Computed values

Q: What does DD-r²SCAN give for V_Si in 4H-SiC (on the quasi-cubic site of Si, net spin 3 μB at charge -1 and 2 μB at charge -2, in a metastable form at charge -1)?
A: The mass-weighted displacement ΔQ between charge states -1 and -2 is 0.75 amu^½ Å and the maximum ionic displacement between the -1 and -2 charge states is 0.05 Å.

Task: estimate the DD-r²SCAN result for the V_O–Nb_Hf center in monoclinic HfO2 [P21/c] (on the O site with 4 Hf neighbours at a mean 2.20 Å, net spin 2 μB at charge -1 and 1 μB at charge -2).
Answer: mass-weighted displacement ΔQ between charge states -1 and -2 2.43 amu^½ Å and maximum ionic displacement between the -1 and -2 charge states 0.16 Å